DFT results

Compound	System	Method	Remark	Result
vacant O site in amorphous In–Zn oxide (In:Zn = 1:3)	153-atom model no. 6, EF = E_CBM, chemical potential from ½O2	DFT-r2SCAN	a learned potential made the glass; not checked against measurements	formation energy at the most stable site (charge +2) 1.21 eV; formation energy at the most stable site (charge 0) 2.87 eV
an O vacancy in amorphous In-Ga-Zn oxide (In:Ga:Zn = 2:1:3)	162-atom sample no. 5, Fermi level at the conduction band minimum, against ½O2	DD-PBE0	a learned potential made the glass; not checked against measurements	formation energy at the most stable site (charge +2) 2.45 eV; formation energy at the most stable site (charge 0) 2.35 eV
interstitial hydrogen in amorphous indium gallium zinc oxide (In:Ga:Zn = 2:3:1)	mean over samples, EF = Ec, versus ½H2	DFT-HSE06	a learned potential made the glass; not checked against measurements	formation energy at the most stable site (charge +1) -1.03 eV; formation energy at the most stable site (charge -1, counting only the hydride at -1) 0.57 eV
interstitial hydrogen in amorphous indium gallium oxide (In:Ga = 1:5)	180-atom model no. 3, EF = E_CBM, chemical potential from ½H2	HISS	a learned potential made the glass; not checked against measurements	formation energy at the most stable site (charge +1) -0.74 eV; formation energy at the most stable site (charge -1, counting only the hydride at -1) 0.36 eV
interstitial hydrogen in amorphous indium zinc oxide (In:Zn = 1:1)	162-atom model no. 3, EF = E_CBM, chemical potential from ½H2	DFT-HSE06	a learned potential made the glass; not checked against measurements	formation energy at the most stable site (charge +1) -1.35 eV; formation energy at the most stable site (charge -1, counting only the hydride at -1) 1.25 eV
vacant O site in amorphous In–Zn oxide (In:Zn = 1:2)	156-atom model no. 2, EF = E_CBM, chemical potential from ½O2	HSE06 (relaxed in HSE06)	a learned potential made the glass; not checked against measurements; corrected for the glass's own relaxation	formation energy at the most stable site (charge +2) 1.60 eV; formation energy at the most stable site (charge 0) 2.28 eV
interstitial H in non-crystalline InGaZnO4	168-atom model no. 3, EF = E_CBM, chemical potential from ½H2	DD-PBE0	a learned potential made the glass; not checked against measurements	formation energy at the most stable site (charge +1) -0.99 eV; formation energy at the most stable site (charge -1, counting only the hydride at -1) 0.06 eV
an O vacancy in amorphous Ga-Zn oxide (Ga:Zn = 5:1)	174-atom sample no. 8, Fermi level at the conduction band minimum, against ½O2	HSE06 (relaxed in HSE06)	a learned potential made the glass; not checked against measurements	formation energy at the most stable site (charge +2) 3.38 eV; formation energy at the most stable site (charge 0) 2.97 eV
oxygen vacancy in amorphous indium–gallium–zinc oxide (In:Ga:Zn atomic ratio 1:4:1)	174-atom model no. 4, EF = E_CBM, chemical potential from ½O2	HISS	a learned potential made the glass; not checked against measurements	formation energy at the most stable site (charge +2) 3.78 eV; formation energy at the most stable site (charge 0) 2.50 eV
interstitial hydrogen in amorphous indium gallium zinc oxide (In:Ga:Zn = 10:1:1)	177-atom model no. 2, EF = E_CBM, chemical potential from ½H2	DFT-r2SCAN	a learned potential made the glass; not checked against measurements; the trap may ionise in a larger cell; includes a lasting rearrangement of the glass	formation energy at the most stable site (charge -1, as a hydroxyl beside two trapped electrons) 1.03 eV
interstitial hydrogen in amorphous indium gallium oxide (In:Ga = 2:1)	180-atom model no. 6, EF = E_CBM, chemical potential from ½H2	HSE06 (relaxed in HSE06)	a learned potential made the glass; not checked against measurements	formation energy at the most stable site (charge +1) -1.24 eV; formation energy at the most stable site (charge -1, counting only the hydride at -1) 0.78 eV; formation energy at the most stable site (charge -1, as a hydroxyl beside two trapped electrons) -0.25 eV
interstitial hydrogen in amorphous indium gallium oxide (In:Ga = 1:1)	180-atom model no. 7, EF = E_CBM, chemical potential from ½H2	HISS	a learned potential made the glass; not checked against measurements	formation energy at the most stable site (charge +1) -1.06 eV; formation energy at the most stable site (charge -1, counting only the hydride at -1) 0.62 eV
interstitial hydrogen in amorphous gallium zinc oxide (Ga:Zn = 1:2)	mean over samples, EF = Ec, versus ½H2	HISS	a learned potential made the glass; not checked against measurements	formation energy at the most stable site (charge +1) -0.47 eV; formation energy at the most stable site (charge -1, counting only the hydride at -1) -0.29 eV
interstitial hydrogen in amorphous indium gallium zinc oxide (In:Ga:Zn = 3:1:2)	168-atom model no. 5, EF = E_CBM, chemical potential from ½H2	DFT-r2SCAN	a learned potential made the glass; not checked against measurements; the trap may ionise in a larger cell	formation energy at the most stable site (charge -1, as a hydroxyl beside two trapped electrons) 0.51 eV
interstitial hydrogen in amorphous indium gallium zinc oxide (In:Ga:Zn = 4:1:1)	174-atom model no. 5, EF = E_CBM, chemical potential from ½H2	DD-PBE0	a learned potential made the glass; not checked against measurements	formation energy at the most stable site (charge -1, counting only the hydride at -1) 0.21 eV
vacant O site in amorphous Ga–Zn oxide (Ga:Zn = 2:1)	168-atom model no. 7, EF = E_CBM, chemical potential from ½O2	HSE06 (relaxed in HSE06)	a learned potential made the glass; not checked against measurements	formation energy at the most stable site (charge 0) 2.95 eV
interstitial H in amorphous In-Zn oxide (In:Zn = 5:1)	174-atom sample no. 3, Fermi level at the conduction band minimum, against ½H2	DFT-r2SCAN	a learned potential made the glass; not checked against measurements; the trap may ionise in a larger cell; includes a lasting rearrangement of the glass	formation energy at the most stable site (charge -1, as a hydroxyl beside two trapped electrons) -0.57 eV
interstitial hydrogen in amorphous indium gallium zinc oxide (In:Ga:Zn = 1:2:1)	171-atom model no. 3, EF = E_CBM, chemical potential from ½H2	DD-PBE0	a learned potential made the glass; not checked against measurements; includes a lasting rearrangement of the glass	formation energy at the most stable site (charge -1, as a hydroxyl beside two trapped electrons) 0.04 eV
interstitial H in amorphous In-Ga-Zn oxide (In:Ga:Zn = 3:2:1)	174-atom sample no. 1, Fermi level at the conduction band minimum, against ½H2	HSE06 (relaxed in HSE06)	a learned potential made the glass; not checked against measurements; includes a lasting rearrangement of the glass	formation energy at the most stable site (charge -1, as a hydroxyl beside two trapped electrons) -0.11 eV
interstitial hydrogen in amorphous indium gallium zinc oxide (In:Ga:Zn = 4:2:3)	168-atom model no. 5, EF = E_CBM, chemical potential from ½H2	HSE06 (relaxed in HSE06)	a learned potential made the glass; not checked against measurements; includes a lasting rearrangement of the glass	formation energy at the most stable site (charge -1, as a hydroxyl beside two trapped electrons) 0.34 eV
interstitial hydrogen in amorphous indium gallium zinc oxide (In:Ga:Zn = 3:1:1)	168-atom model no. 1, EF = E_CBM, chemical potential from ½H2	HISS	a learned potential made the glass; not checked against measurements	formation energy at the most stable site (charge +1) -1.00 eV; formation energy at the most stable site (charge -1, counting only the hydride at -1) 0.65 eV
interstitial hydrogen in amorphous indium gallium oxide (In:Ga = 3:1)	180-atom model no. 3, EF = E_CBM, chemical potential from ½H2	DFT-HSE06	a learned potential made the glass; not checked against measurements	formation energy at the most stable site (charge +1) -1.36 eV; formation energy at the most stable site (charge -1, counting only the hydride at -1) 1.23 eV; formation energy at the most stable site (charge -1, as a hydroxyl beside two trapped electrons) 0.66 eV
oxygen vacancy in amorphous indium–gallium–zinc oxide (In:Ga:Zn atomic ratio 1:3:6)	154-atom model no. 6, EF = E_CBM, chemical potential from ½O2	HSE06 (relaxed in HSE06)	a learned potential made the glass; not checked against measurements	formation energy at the most stable site (charge +2) 2.44 eV; formation energy at the most stable site (charge 0) 2.30 eV
interstitial hydrogen in amorphous indium gallium zinc oxide (In:Ga:Zn = 2:2:1)	168-atom model no. 5, EF = E_CBM, chemical potential from ½H2	DFT-HSE06	a learned potential made the glass; not checked against measurements	formation energy at the most stable site (charge +1) -1.30 eV; formation energy at the most stable site (charge -1, counting only the hydride at -1) 0.44 eV